DFT results

gaseous CuH2⁻, singlet, anion of: copper dihydride
functional: ωB97X-D3(BJ)
Hirshfeld charge on the Cu atom: -0.28 e
Hirshfeld charge on each H atom: -0.36 e

gaseous Cu(CO)⁻, singlet, in loosely held pieces, anion of: carbonylcopper
functional: ωB97X-D3(BJ)
remark: a ground state's spin is unsure
Hirshfeld charge on the Cu atom: -0.89 e

gaseous Cu(OAc)2⁻, singlet, rearranged, anion of: bis(acetato)copper
functional: ωB97X-D3(BJ)
Hirshfeld charge on the Cu atom: 0.31 e

gaseous CuHCl⁺, singlet, rearranged, cation of: chlorohydridocopper
functional: ωB97X-D3(BJ)
Hirshfeld charge on the Cu atom: 0.70 e
Hirshfeld charge on the H atom: 0.20 e
Hirshfeld charge on the Cl atom: 0.10 e

gaseous Cu(NH3), name: amminecopper
functional: ωB97X-D3(BJ)
Hirshfeld charge on the Cu atom: -0.15 e
Hirshfeld charge on the ammine ligand: 0.15 e
Hirshfeld spin population on the Cu atom: 0.90
Hirshfeld spin population on the ammine ligand: 0.10

gaseous CuF(vtms)⁻, doublet, anion of: fluoro(vinyltrimethylsilane)copper
functional: ωB97X-D3(BJ)
Hirshfeld charge on the Cu atom: 0.25 e
Hirshfeld charge on the F atom: -0.54 e
Hirshfeld charge on the vinyltrimethylsilane ligand: -0.71 e
Hirshfeld spin population on the Cu atom: 0.25
Hirshfeld spin population on the F atom: 0.01
Hirshfeld spin population on the vinyltrimethylsilane ligand: 0.73